Calculated properties

With r2SCAN+rVV10, we obtain for monoclinic Fe1 Pt1 Sb6 (space group C2/m) a volume of 24.4 Å³ per atom.